Calculations on a (110) film of WCu4Al3 (about 8 Å thick, with Ta for the outermost Al) with BEEF-vdW yield a work function of 4.41 eV.
Calculations on rhombohedral Zr<sub>2</sub>Nb<sub>2</sub>CN<sub>3</sub>(11-20) surface (R3m, #160) (d<sub>slab</sub> = 6.4 Å) with DFT-HSE06 yield a work function of 3.08 eV.
With DFT-r2SCAN, we obtain for tetragonal BaCoSi(100) surface (P4/nmm, #129) (d<sub>slab</sub> = 7.8 Å) a work function of 2.76 eV.
With DFT-PBEsol, we obtain for triclinic Ag<sub>8</sub>Cu(100) surface (P-1, #2) (d<sub>slab</sub> = 9.4 Å) a work function of 4.31 eV.
Calculations on the (100) surface of Cs2TcBr4I2 (I4/mmm) (11.7 Å film) with rev-vdW-DF2 yield a work function of 5.46 eV.
With DFT-HSE06, we obtain for orthorhombic TaWMo<sub>2</sub>(010) surface (Imm2, #44) (d<sub>slab</sub> = 6.7 Å) a work function of 4.80 eV.
Calculations on tetragonal CoPt<sub>4</sub>Ni<sub>4</sub>(100) surface (I4/mmm, #139) (d<sub>slab</sub> = 4.0 Å) with DFT-PBEsol yield a work function of 5.03 eV.
Calculations on tetragonal AgInSn<sub>2</sub>(110) surface (P4/mmm, #123) (d<sub>slab</sub> = 7.0 Å) with optB88-vdW yield a work function of 4.25 eV.